At the TM level, the (10-10) surface of Sr2Ni3 in P-3m1 (3.5 Å film) shows a magnetization M of 0.28 μ_B/atom.
At the PBEsol+DMFT level, a (101)-oriented CoCr2B2 surface in #127 (t_film = 7.8 Å) shows a largest persistent d-electron local moment in the paramagnet of 3.972 μB and a maximum instantaneous local moment of a d shell of 4.123 μB.
According to HSE06 hybrid DFT, PtRh2LaB in #10 has a DOS within ~0.4 eV of EF of 0.155 states/eV per atom.
At the r²SCAN+SOC level, Pt_Bi⁰ (next to 1 Bi and 3 Pd) in Bi8Pd3Pt in #148 (vs. pure elements, 24 atoms/cell) (remark: doubtful: it includes the strain energy of another functional's geometry) shows a formation energy of 1.23 eV.
At the DFT (PBEsol) level, GaCo2Nb2Sb in #122 shows a lowest zone-centre optic mode frequency (negative when imaginary) of 114.3 cm^-1.
According to r2SCAN meta-GGA, Cd_B in LiBC in #194 (1 of 18 replaced) has a theoretical ε(lowest unoccupied) − ε(highest occupied) of 0.000 eV.
According to DFT (PBEsol), a (100)-oriented Pt2GdSi2 surface in #129 (t_film = 4.2 Å) has a DOS within ~0.2 eV of EF of 0.719 states/eV per atom, a spin polarization near EF of -15.99 % and a maximum atom-resolved spin moment of 6.932 μB.
At the DFT (PBEsol) level, In2Ga3As4Bi in #22 shows an atomic volume of 26.7 Å^3/atom.
At the r2SCAN meta-GGA level, the (110) surface of Ti2NbRu3 in P4/mmm (8.7 Å film) shows a DOS within ~0.2 eV of EF of 0.610 states/eV per atom.
At the vdW-DF-cx level, a two-dimensional structure of ordered BiOCl0.5Br0.5 in #99 (layer count 1) (remark: doubtful) shows an ionization potential of 7.41 eV.
At the r2SCAN meta-GGA level, As_Fe (next to 4 Fe and 4 Ga) in D03 GaFe3 (1 of 24 replaced) shows a substitution energy E_sub of 0.79 eV.
According to BLYP, Sc2Al3InTe8 in C2/m (remark: doubtful: it includes the strain energy of another functional's geometry) has a mixing enthalpy with respect to Imma ScIn2Te4 and Imma ScAl2Te4 of 1.729 meV atom⁻¹.